First-principles data

GaNiF₆ [R3̄, no. 148]; PBEsol+DMFT; maximum dynamically screened moment of a d shell in the paramagnetic state 2.815 Bohr magnetons; maximum instantaneous local moment of a d shell 2.844 Bohr magnetons